Computed values

At the PBE+D3(BJ) level, Sb2STe2 [P3m1] (-3.6% biaxial strain in the (0001) plane, other dimensions held) shows a mean distance to the nearest neighbour of 2.874 Å, a shortest distance from Te to its first shell of neighbours of 2.922 Å and a longest distance from Te to its first shell of neighbours of 3.116 Å.